Computed values

r2SCAN predicts that TiHfZn4 (F-43m) (on the lattice of TiNbZn4) has a density of states within about 0.2 eV of the Fermi level of 0.380 states/eV per atom, a spin polarisation near the Fermi level of 9.73 % and a largest spin moment on one atom of 1.477 μB.

r2SCAN predicts that RbAgAu2Se2 (No. 12) (remark: without LO-TO splitting) has a highest zone-center phonon frequency of 248 cm-1.

PBEsol predicts that TiRh2Sn (I4/mmm) has a resistivity times mean free path, ρλ (mean over directions) of 24.46 10⁻¹⁶ Ω m², a resistivity times mean free path, ρλ (in the basal plane) of 42.06 10⁻¹⁶ Ω m², a resistivity times mean free path, ρλ (along c) of 13.31 10⁻¹⁶ Ω m², a Poisson's ratio (Hill average) of 0.329, a longitudinal speed of sound in a polycrystal of 5.560 km/s and a transverse speed of sound in a polycrystal of 2.808 km/s.

rev-vdW-DF2 gives Rh2ZnGe (No. 225) a density of states within about 0.2 eV of the Fermi level of 0.484 states/eV per atom and a mean Fermi velocity of 3.994 10⁵ m/s.

PBEsol predicts that NbW6 (No. 166) has a phonon-limited resistivity at 300 K of 4.4 μΩ cm.

PET-OMAD-S (machine-learned potential) gives K2LiScI2Br4 (No. 87) (+0.75% biaxial strain in the (110) plane) a volume of 31.1 Å³/atom.

r2SCAN predicts that FeNi2Te3 (No. 167) has a volume of 19.1 Å³/atom.

HSE06 predicts that CsRbCd2P2 (P4mm) (+1.6% biaxial strain in the (001) plane, other dimensions held) (remark: without LO-TO splitting) has a highest zone-center phonon frequency of 236 cm-1.